DFT results

- pristine Ru(0001), tricarbonyl(trimethylenemethane)ruthenium adsorbed on a full inhibitor layer of phenylphosphonic acid (bound by PhPO3H2 → PC6H6O3* + ½ H2; 1.9 per nm²), 1.57 nm² supercell: transition-state theory on optB88-vdW//r2SCAN+rVV10 (remark: not checked against measurements; with estimated vibrations) Arrhenius activation energy of molecular desorption (250 °C) 0.64 eV, log10 of the rate constant of molecular desorption in s⁻¹ (150 °C) 9.9, log10 of the rate constant of molecular desorption in s⁻¹ (250 °C) 11.4, log10 of the rate constant of molecular desorption in s⁻¹ (350 °C) 12.4
- dimerized Si(100)-(2×1) slab bearing one OH per dimer along one side of the row and one H per dimer along the other, tetrakis(ethylmethylamido)hafnium adsorbed, 1.18 nm² supercell: transition-state theory on HSE06-D3(BJ)//r2SCAN+rVV10 (remark: not checked against measurements; crowded by its periodic images) Arrhenius activation energy of molecular desorption (250 °C) 1.21 eV, log10 of the rate constant of molecular desorption in s⁻¹ (150 °C) 7.7, log10 of the rate constant of molecular desorption in s⁻¹ (250 °C) 10.5, log10 of the rate constant of molecular desorption in s⁻¹ (350 °C) 12.3
- pristine W(110), tetrakis(dimethylamido)hafnium adsorbed on a full inhibitor layer of pinacolborane (bound by HBpin → BC6H12O2* + ½ H2; 2.7 per nm²), less one molecule per cell,, 1.48 nm² supercell: transition-state theory on rev-vdW-DF2//r2SCAN+rVV10 (remark: not checked against measurements; with estimated vibrations) Arrhenius activation energy of molecular desorption (250 °C) 0.88 eV, log10 of the rate constant of molecular desorption in s⁻¹ (150 °C) 8.5, log10 of the rate constant of molecular desorption in s⁻¹ (250 °C) 10.6, log10 of the rate constant of molecular desorption in s⁻¹ (350 °C) 11.9
- pristine Rh(111), tricarbonyl(trimethylenemethane)ruthenium adsorbed, 0.99 nm² supercell: transition-state theory on optB88-vdW//r2SCAN+rVV10 (remark: not checked against measurements; its electronic state is in doubt; r2SCAN+rVV10's magnetism here may be an artefact) Arrhenius activation energy of molecular desorption (250 °C) 2.72 eV, log10 of the rate constant of molecular desorption in s⁻¹ (150 °C) -13.1, log10 of the rate constant of molecular desorption in s⁻¹ (250 °C) -6.9, log10 of the rate constant of molecular desorption in s⁻¹ (350 °C) -2.7, log10 of the rate constant of molecular desorption in s⁻¹ (450 °C) 0.3
- clean NiAl (110) facet, methoxo(methyl)bis(methylcyclopentadienyl)hafnium adsorbed, 0.92 nm² supercell: transition-state theory on r2SCAN+rVV10 (remark: not checked against measurements) Arrhenius activation energy of molecular desorption (250 °C) 1.08 eV, log10 of the prefactor of molecular desorption in s⁻¹ (250 °C) 19.9, log10 of the rate constant of molecular desorption in s⁻¹ (150 °C) 7.0, log10 of the rate constant of molecular desorption in s⁻¹ (250 °C) 9.5, log10 of the rate constant of molecular desorption in s⁻¹ (350 °C) 11.2, log10 of the rate constant of molecular desorption in s⁻¹ (450 °C) 12.3
- amorphous SiO$_2$ with 4.1 OH per 100 Å² of surface, MoCl5 adsorbed on a full inhibitor layer of (dimethylamino)dimethyl(octyl)silane (bound by SiMe2(nOct)(NMe2) + H* → SiC10H23* + C2H7N; 2.8 per nm²), less one molecule per cell,, 1.45 nm² supercell: transition-state theory on optB88-vdW//r2SCAN+rVV10 (remark: not checked against measurements; a better pose may have been missed; one patch of a glass that a learned potential made; the reference layer relaxed to a lower form; the slab has a lower form; with estimated vibrations) Arrhenius activation energy of molecular desorption (400 °C) 0.75 eV, log10 of the rate constant of molecular desorption in s⁻¹ (250 °C) 9.3, log10 of the rate constant of molecular desorption in s⁻¹ (400 °C) 11.0, log10 of the rate constant of molecular desorption in s⁻¹ (550 °C) 12.0
- amorphous TiO$_2$ carrying chemisorbed O-Mo(PhEt)(PhEt·H)* (from Mo(PhEt)2 + O-H*, H added to one PhEt), 4.1 OH per nm², H2 adsorbed, 1.46 nm² supercell: transition-state theory on optB88-vdW//r2SCAN+rVV10 (remark: not checked against measurements; one patch of a glass that a learned potential made; the precursor's own reaction is doubtful) Arrhenius activation energy of molecular desorption (250 °C) 0.03 eV, log10 of the rate constant of molecular desorption in s⁻¹ (150 °C) 11.8, log10 of the rate constant of molecular desorption in s⁻¹ (250 °C) 11.9, log10 of the rate constant of molecular desorption in s⁻¹ (350 °C) 12.0, log10 of the rate constant of molecular desorption in s⁻¹ (450 °C) 12.0
- amorphous WO$_3$ with an OH density of 4.1 nm⁻², as a model of native W oxide, (2,4-dimethylpentadienyl)(ethylcyclopentadienyl)ruthenium adsorbed, 1.46 nm² supercell: transition-state theory on rev-vdW-DF2//r2SCAN+rVV10 (remark: not checked against measurements; one patch of a glass that a learned potential made) Arrhenius activation energy of molecular desorption (250 °C) 0.78 eV, log10 of the rate constant of molecular desorption in s⁻¹ (150 °C) 9.0, log10 of the rate constant of molecular desorption in s⁻¹ (250 °C) 10.8, log10 of the rate constant of molecular desorption in s⁻¹ (350 °C) 12.0, log10 of the rate constant of molecular desorption in s⁻¹ (450 °C) 12.9
- bare TiN(100), tricarbonyl(1,3-cyclohexadiene)ruthenium adsorbed on a full inhibitor layer of 3-hexyne (bound by hexyne → C6H9* + ½ H2; 2.8 per nm²), less one molecule per cell,, 1.78 nm² cell: transition-state theory on rev-vdW-DF2//r2SCAN+rVV10 (remark: not checked against measurements; with estimated vibrations) Arrhenius activation energy of molecular desorption (250 °C) 0.74 eV, log10 of the rate constant of molecular desorption in s⁻¹ (150 °C) 11.0, log10 of the rate constant of molecular desorption in s⁻¹ (250 °C) 12.7
- bare β-Mo2N(001), tetrakis(dimethylamido)hafnium adsorbed, 1.44 nm² supercell: transition-state theory on optB88-vdW//r2SCAN+rVV10 (remark: not checked against measurements; its electronic state is in doubt; r2SCAN+rVV10's magnetism here may be an artefact; the slab has a lower form) Arrhenius activation energy of molecular desorption (250 °C) 3.55 eV, log10 of the rate constant of molecular desorption in s⁻¹ (150 °C) -18.7, log10 of the rate constant of molecular desorption in s⁻¹ (250 °C) -10.6, log10 of the rate constant of molecular desorption in s⁻¹ (350 °C) -5.1, log10 of the rate constant of molecular desorption in s⁻¹ (450 °C) -1.2
- amorphous Al2O3 with 7.2 F per nm², tricarbonyl(trimethylenemethane)ruthenium adsorbed on a full inhibitor layer of aniline (bound by aniline → aniline*; 0.9 per nm²), 1.11 nm² cell: transition-state theory on r2SCAN+rVV10 (remark: not checked against measurements; one patch of a glass that a learned potential made; the slab has a lower form; with estimated vibrations) Arrhenius activation energy of molecular desorption (250 °C) 0.63 eV, log10 of the prefactor of molecular desorption in s⁻¹ (250 °C) 17.6, log10 of the rate constant of molecular desorption in s⁻¹ (150 °C) 10.1, log10 of the rate constant of molecular desorption in s⁻¹ (250 °C) 11.5, log10 of the rate constant of molecular desorption in s⁻¹ (350 °C) 12.5
- amorphous MoO3 with 4.1 OH per nm² (a model of molybdenum's native oxide), bis(ethylcyclopentadienyl)ruthenium adsorbed on a full inhibitor layer of (dimethylamino)trimethylsilane (bound by SiMe3(NMe2) + H* → SiC3H9* + C2H7N; 2.7 per nm²), 1.46 nm² cell: transition-state theory on optB88-vdW//r2SCAN+rVV10 (remark: not checked against measurements; one patch of a glass that a learned potential made; with estimated vibrations) Arrhenius activation energy of molecular desorption (250 °C) 0.91 eV, log10 of the rate constant of molecular desorption in s⁻¹ (150 °C) 7.4, log10 of the rate constant of molecular desorption in s⁻¹ (250 °C) 9.5, log10 of the rate constant of molecular desorption in s⁻¹ (350 °C) 10.9
- Cl-terminated monoclinic HfO$_2$($\bar{1}$11) (2.3 terminal and 6.9 bridging Cl nm⁻²), bis(ethylbenzene)molybdenum adsorbed, 1.31 nm² supercell: transition-state theory on r2SCAN+rVV10 (remark: not checked against measurements; an electron probably moves on adsorption; includes the strain of a crowded layer) Arrhenius activation energy of molecular desorption (250 °C) 0.82 eV, log10 of the prefactor of molecular desorption in s⁻¹ (250 °C) 18.0, log10 of the rate constant of molecular desorption in s⁻¹ (150 °C) 8.3, log10 of the rate constant of molecular desorption in s⁻¹ (250 °C) 10.2, log10 of the rate constant of molecular desorption in s⁻¹ (350 °C) 11.4, log10 of the rate constant of molecular desorption in s⁻¹ (450 °C) 12.3
- Cu2O(100) with 5.6 bridging OH per nm² (a model of copper's native oxide), carrying the product of O-H* + Ru(acac)2(CO)2 → O-Ru(acac)(CO)2* + Hacac, H2 adsorbed, 1.43 nm² supercell: transition-state theory on rev-vdW-DF2//r2SCAN+rVV10 (remark: not checked against measurements; the precursor's own reaction is doubtful; the reference surface relaxed to a lower form) Arrhenius activation energy of molecular desorption (250 °C) 0.42 eV, log10 of the rate constant of molecular desorption in s⁻¹ (150 °C) 10.5, log10 of the rate constant of molecular desorption in s⁻¹ (250 °C) 11.5, log10 of the rate constant of molecular desorption in s⁻¹ (350 °C) 12.1, log10 of the rate constant of molecular desorption in s⁻¹ (450 °C) 12.6
- clean distorted cubic-phase TaN(100), tetraisopropoxohafnium adsorbed, 1.54 nm² supercell: transition-state theory on r2SCAN+rVV10 (remark: not checked against measurements; a structure isn't fully relaxed; the ideal slab's distortion is peculiar to this cell) Arrhenius activation energy of molecular desorption (250 °C) 4.85 eV, log10 of the prefactor of molecular desorption in s⁻¹ (250 °C) 23.2, log10 of the rate constant of molecular desorption in s⁻¹ (150 °C) -34.6, log10 of the rate constant of molecular desorption in s⁻¹ (250 °C) -23.5, log10 of the rate constant of molecular desorption in s⁻¹ (350 °C) -16.0, log10 of the rate constant of molecular desorption in s⁻¹ (450 °C) -10.6
- a-Si$_2$N$_2$O surface with 1.7 NH$_2$ nm⁻², 3.4 OH nm⁻² and 3.4 NH nm⁻², tetrakis(tert-butoxo)hafnium adsorbed, 1.18 nm² supercell: transition-state theory on optB88-vdW//r2SCAN+rVV10 (remark: not checked against measurements; a lower, reacted state exists; crowded by its periodic images; one patch of a glass that a learned potential made; the slab has a lower form) Arrhenius activation energy of molecular desorption (250 °C) 1.52 eV, log10 of the rate constant of molecular desorption in s⁻¹ (150 °C) 4.5, log10 of the rate constant of molecular desorption in s⁻¹ (250 °C) 8.0, log10 of the rate constant of molecular desorption in s⁻¹ (350 °C) 10.3, log10 of the rate constant of molecular desorption in s⁻¹ (450 °C) 12.0
- a-Si$_3$N$_4$ with 4.3 F/nm² and 4.3 NH/nm², tricarbonyl(2,3-dimethylbutadiene)ruthenium adsorbed, 1.16 nm² supercell: transition-state theory on rev-vdW-DF2//r2SCAN+rVV10 (remark: not checked against measurements; one patch of a glass that a learned potential made; the slab has a lower form) Arrhenius activation energy of molecular desorption (250 °C) 0.58 eV, log10 of the rate constant of molecular desorption in s⁻¹ (150 °C) 11.0, log10 of the rate constant of molecular desorption in s⁻¹ (250 °C) 12.4
- bare Cu(111), MoO2Cl2 adsorbed on a full inhibitor layer of acetic acid (bound by AcOH → C2H3O2* + ½ H2; 6.7 per nm²), less one molecule per cell,, 1.48 nm² cell: transition-state theory on rev-vdW-DF2//r2SCAN+rVV10 (remark: not checked against measurements; a small barrier may precede the bound state; the inhibitors move aside, over an unknown barrier; with estimated vibrations) Arrhenius activation energy of molecular desorption (400 °C) 0.86 eV, log10 of the rate constant of molecular desorption in s⁻¹ (250 °C) 9.1, log10 of the rate constant of molecular desorption in s⁻¹ (400 °C) 11.0, log10 of the rate constant of molecular desorption in s⁻¹ (550 °C) 12.1
- pristine Mo(110), AlCl3 adsorbed on a full inhibitor layer of aniline (bound by aniline → C6H6N* + ½ H2; 2.6 per nm²), 1.54 nm² supercell: transition-state theory on r2SCAN+rVV10 (remark: not checked against measurements; with estimated vibrations) Arrhenius activation energy of molecular desorption (250 °C) 1.78 eV, log10 of the prefactor of molecular desorption in s⁻¹ (250 °C) 16.9, log10 of the rate constant of molecular desorption in s⁻¹ (150 °C) -4.4, log10 of the rate constant of molecular desorption in s⁻¹ (250 °C) -0.3, log10 of the rate constant of molecular desorption in s⁻¹ (350 °C) 2.5
- amorphous RuO$_2$ film on Ru(0001) bearing 3.8 OH/nm² (model of the native oxide on Ru), tetrakis(dimethylamido)molybdenum adsorbed, 1.57 nm² supercell: transition-state theory on rev-vdW-DF2//r2SCAN+rVV10 (remark: not checked against measurements; includes a change of the surface's moments; includes a rearrangement of the surface; its electronic state is in doubt; one patch of a glass that a learned potential made) Arrhenius activation energy of molecular desorption (250 °C) 3.01 eV, log10 of the rate constant of molecular desorption in s⁻¹ (150 °C) -14.1, log10 of the rate constant of molecular desorption in s⁻¹ (250 °C) -7.2, log10 of the rate constant of molecular desorption in s⁻¹ (350 °C) -2.6, log10 of the rate constant of molecular desorption in s⁻¹ (450 °C) 0.7
- (0001) facet of hexagonal La$_2$O$_3$ bearing 10.0 hydroxyl (OH) groups per square nanometer, MoO2Cl2 adsorbed, 1.20 nm² supercell: transition-state theory on HSE06-D3(BJ)//r2SCAN+rVV10 (remark: not checked against measurements; includes a surface proton's move; the slab has a lower form; the surface has many forms, and lower ones may exist) Arrhenius activation energy of molecular desorption (250 °C) 3.20 eV, log10 of the rate constant of molecular desorption in s⁻¹ (150 °C) -19.2, log10 of the rate constant of molecular desorption in s⁻¹ (250 °C) -11.9, log10 of the rate constant of molecular desorption in s⁻¹ (350 °C) -7.0, log10 of the rate constant of molecular desorption in s⁻¹ (450 °C) -3.4
- amorphous InGaZnO4 with 6.9 OH per nm², (cyclopentadienyl)tris(dimethylamido)hafnium adsorbed, 1.16 nm² cell: transition-state theory on ωB97M-V//r2SCAN+rVV10 (remark: not checked against measurements; one patch of a glass that a learned potential made; the slab has a lower form) Arrhenius activation energy of molecular desorption (250 °C) 2.52 eV, log10 of the rate constant of molecular desorption in s⁻¹ (150 °C) -7.2, log10 of the rate constant of molecular desorption in s⁻¹ (250 °C) -1.5, log10 of the rate constant of molecular desorption in s⁻¹ (350 °C) 2.4, log10 of the rate constant of molecular desorption in s⁻¹ (450 °C) 5.2
- wurtzite CoO(0001) with 5.7 bridging OH per nm² (a model of cobalt's native oxide), tricarbonyl(trimethylenemethane)ruthenium adsorbed on a full inhibitor layer of aniline (bound by aniline + OH* → C6H6N* + H2O; 3.6 per nm²), 1.40 nm² cell: transition-state theory on optB88-vdW//r2SCAN+rVV10 (remark: not checked against measurements; this method nearly closes the oxide's gap; with estimated vibrations) Arrhenius activation energy of molecular desorption (250 °C) 0.70 eV, log10 of the rate constant of molecular desorption in s⁻¹ (150 °C) 9.1, log10 of the rate constant of molecular desorption in s⁻¹ (250 °C) 10.8, log10 of the rate constant of molecular desorption in s⁻¹ (350 °C) 11.8
- H-passivated Ge(100)-2×1 with each dimer atom bonded to one H, RuO4 adsorbed, 1.28 nm² supercell: transition-state theory on optB88-vdW//r2SCAN+rVV10 (remark: not checked against measurements; an electron probably moves on adsorption) Arrhenius activation energy of molecular desorption (250 °C) 0.55 eV, log10 of the rate constant of molecular desorption in s⁻¹ (150 °C) 8.6, log10 of the rate constant of molecular desorption in s⁻¹ (250 °C) 9.9, log10 of the rate constant of molecular desorption in s⁻¹ (350 °C) 10.8, log10 of the rate constant of molecular desorption in s⁻¹ (450 °C) 11.3
- hydroxylated ZrO$_2$($\bar{1}$11) in the monoclinic phase, with 4.5 bridging OH/nm², tricarbonyl(trimethylenemethane)ruthenium adsorbed on a full inhibitor layer of ethanol (bound by EtOH + OH* → C2H5O* + H2O; 4.5 per nm²), less one molecule per cell,, 1.33 nm² supercell: transition-state theory on rev-vdW-DF2//r2SCAN+rVV10 (remark: not checked against measurements; with estimated vibrations) Arrhenius activation energy of molecular desorption (250 °C) 0.66 eV, log10 of the rate constant of molecular desorption in s⁻¹ (150 °C) 9.6, log10 of the rate constant of molecular desorption in s⁻¹ (250 °C) 11.1, log10 of the rate constant of molecular desorption in s⁻¹ (350 °C) 12.1